{"compound": "KB21H18", "space_group": "C2", "method": "r²SCAN with HSE06 band edges", "remark": "only lower bounds", "p type limit above valence band [eV]": 1.31}
{"compound": "Sc2(SO4)3", "space_group": "R-3c", "system": "(01-12) facet, O-terminated, with SO2 beneath, from the bulk band edges", "method": "HSE06", "electron affinity [eV]": 3.0}
{"compound": "CsHoCdTe3", "space_group": "Cmcm", "system": "F on Te's site, site 8f at 0 0.38 0.54, in the growth that favours it most", "method": "r²SCAN+rVV10 with HSE06 band edges", "remark": "further charges may be stable", "formation energy with Fermi level in mid gap [eV]": 1.85}
{"compound": "InGaZnO4", "space_group": "P2/m", "system": "gallium vacancy paired with tin on the indium site, ordered alloy structure", "method": "HSE06", "remark": "Sn_In–v_Ga(+3) can rearrange into a lower defect; the host may rearrange around Sn_In–v_Ga(+3); shallow levels aren't counted", "highest stable charge [e]": 3}